{"compound": "layered lithium niobite", "method": "DFT-r2SCAN", "electron density-of-states effective mass [m0]": 5.53, "hole DOS mass [m0]": 0.81, "closest approach in energy of the next band to the lowest conduction band in the vicinity of the CBM [eV]": 0.00, "effective electron mass mn* in the direction of lowest mass [m0]": 2.08, "largest principal value of the conduction-band effective mass tensor [m0]": 6.85, "abs(Ec↑ − Ec↓) [eV]": 0.00}
{"compound": "Sr3MoO6", "space_group": "R-3", "method": "r2SCAN+rVV10", "electron density-of-states effective mass [m0]": 3.81, "hole DOS mass [m0]": 14.08, "closest approach in energy of the next band to the lowest conduction band in the vicinity of the CBM [eV]": 0.09, "effective electron mass mn* in the direction of lowest mass [m0]": 1.79, "largest principal value of the conduction-band effective mass tensor [m0]": 2.25, "abs(Ec↑ − Ec↓) [eV]": 0.00}